NbPtS2Se2 (Pm), ultrathin sheet, 2L / r2SCAN+D3(BJ) / theoretical Eg: 0.00 eV
MgPd3O6 (Cmmm) / r2SCAN / theoretical largest gap near EF: 0.500 eV / theoretical HOMO-LUMO energy gap ΔEHL: 0.500 eV
NaF3 (R-3m), Cl atom occupying a F lattice site (4-fold site), substituted fraction x = 1/24 / HSE06 / theoretical largest gap near EF: 2.740 eV / theoretical HOMO-LUMO energy gap ΔEHL: 2.740 eV
CoCu5Sn6 (11-20) (R-3), film thickness 7.0 Å / r2SCAN / density of states within about 0.2 eV of the Fermi energy: 0.561 states/eV per atom
hexagonal lanthanum oxide, Si atom occupying an O lattice site (6-fold site), substituted fraction x = 1/18 / r2SCAN / lattice constant a: 3.970 Å / cell parameter along the c axis: 6.292 Å / mean dopant–neighbour distance over the 6 closest atoms: 2.969 Å / ΔV_atom/V_atom: 4.875 %
Ge7S3Se4 (Cm) / HSE06 / theoretical largest gap near EF: 0.424 eV / theoretical HOMO-LUMO energy gap ΔEHL: 0.424 eV
ZrMo3C2N2 (C2/m), neutral antisite Mo on the N sublattice, 32-atom cell, chemical potentials of the pure elements / PBEsol / E_form: 8.07 eV
K2TeI2Br2 (Fmmm) / PBEsol / B0: 11 GPa
Fe4As4Te3Se (P1) / PBEsol / electron effective mass m*: 1.12 mₑ
Ti3MnO8 (Cm) / r2SCAN0 / average volume per atom: 11.3 Å^3/atom
Sr3Pd2Ge4 (C2/m) / MACE-MPA-0 (machine-learned potential) / B0: 51 GPa
BeTl2GeTe4 (I-42m) / LDA / theoretical Eg (direct): 0.378 eV